Computed values

W(CO)6 on the unpassivated (10-10) face of wurtzite ZnO, undissociated, 0.75 molecules/nm² by RPBE-D3//r²SCAN+rVV10 (remark: not checked against measurements) => electronic adsorption energy ΔE_ads, exothermic negative -0.92 eV
polar orthorhombic (Pca21) Hf0.5Zr0.5O2 with Ba on 6.25% of the cation sites and compensating vacancies on 3.12% of the O sites, (111) film at -2% biaxial strain, one quasi-random Hf15Zr15Ba2O62 cell, lowest unconstrained path found for polarization reversal in 32 formula units by r²SCAN+rVV10 (remark: not checked against measurements; the path passes a structure below both polar states) => activation barrier for ferroelectric switching 14.9 meV per formula unit
α-cristobalite SiO2(101) slab carrying 4.9 OCH3 per nm² of surface, reacted EtSH (split into C3H8S (with CH3 from the slab, with no bond to the surface) and H (on O)), at a coverage of 0.61/nm² by r²SCAN on r²SCAN+rVV10 geometries (remark: other products may be lower) => adsorption-induced vacuum level shift ΔE_vac (relative to the surface without adsorbate) 0.06 eV
Ir/graphene (single adatom) at 3% biaxial tension by DFT-PBEsol (remark: the same calculation in r2SCAN+rVV10 missed its lab check on barriers) => adatom migration barrier for hopping in the most favourable direction 0.177 eV
amorphous Ga-Zn-O with Ga:Zn = 1:1, Zn atom (bonded to 5 O at 1.93 to 2.29 Å), quenched, defect-free, sample ID 5 by HSE06 on r²SCAN geometries (remark: such values missed their lab check; a learned potential made the glass; the sign means little, as η is near 1) => ⁶⁷Zn quadrupole coupling constant (C_Q) -22.2 MHz
a free-standing (101) film of 6 cation layers cut from anatase (I41/amd) TiO2, 2×1 cell, bare, doped with 1 Ta for Ti and 1 N for O per 39 Å² cell, dopants in the outermost cation layer by r²SCAN+rVV10 (remark: this method missed its lab check) => segregation energy relative to the film midplane, with E_seg < 0 meaning segregation is favourable -0.286 eV per Ta
Si3Ti5 in P63/mcm, Ge diffusion by exchange with a vacancy, starting pair Ge_Ti–V_Ti, lowest pair with Ge at Si's site, elemental or spontaneous-vacancy rich limits, no competing compounds by RPBE on r²SCAN geometries (remark: the same calculation in r2SCAN missed its lab check; an upper bound; diffusion in real samples may be far faster) => Q with thermal equilibrium vacancies (Ti-rich limit) 4.65 eV, Q with thermal equilibrium vacancies (Si-rich limit) 3.45 eV
Re diffusion along the Ir(111)/Ti-terminated TiN(111) coincidence interface, 16:13 coincidence cell, rotation angle 13.9°, TiN strained by 0.8% and 0.8% by RPBE (remark: the same calculation in r2SCAN missed its lab check; an idealized interface) => energy of substitutional Re relative to the lowest-energy Re configuration there 0.00 eV
amorphous multicomponent oxide with In, Ga and Zn cations in a mole ratio of 1:4:1, O atom (bonded to 1 In and 3 Ga; 3.73 Å from the defect) at an O vacancy (charge +2; the missing O was bonded to 3 In and 1 Ga; nearest metals In at 2.4 Å, In at 2.5 Å, In at 2.5 Å, Ga at 2.5 Å and Ga at 3.2 Å) by HSE06 on r²SCAN geometries (remark: such values missed their lab check; a learned potential made the glass; includes a lasting rearrangement of the glass) => ¹⁷O quadrupolar coupling constant C_Q 2.13 MHz
baddeleyite-type HfO2, N–Ta complex (N_O–Ta_Hf), O site, CN = 3 (Hf), d_avg = 2.08 Å, M = 1 μB (q = +3), 0 μB (q = +2), metastable at q = +2 by DD-r²SCAN (remark: one charge is never the lowest (negative U); the pair isn't bound at some charges; the host also self-traps holes; such values missed their lab check) => 0 K emission peak width (FWHM) for capture of a VBM hole by the +2 charge state 0.56 eV
wurtzite AlN in P63mc, C on N's site next to Ga on Al's site, in its lowest form at each charge by DFT-HSE06 (remark: not checked against measurements) => defect relaxation volume for q = 0 5.7 Å^3, rate of change of formation energy with (001) in-plane biaxial tensile strain at charge 0 -158 meV/%, strain sensitivity of the defect formation energy under [100] uniaxial tensile stress, signed minimum over orientations (q = 0) -62 meV/%, strain derivative of the defect formation energy for uniaxial stress along [100] (tensile strain positive), charge state 0, maximum over defect orientations -52 meV/%
amorphous multicomponent oxide with In, Ga and Zn cations in a mole ratio of 2:3:1, O atom (bonded to 2 In and 1 Zn at 1.90 to 2.23 Å), quenched, defect-free, sample ID 5 by HSE06 on r²SCAN geometries (remark: such values missed their lab check; a learned potential made the glass; the sign means little, as η is near 1) => ¹⁷O quadrupolar coupling constant C_Q 0.96 MHz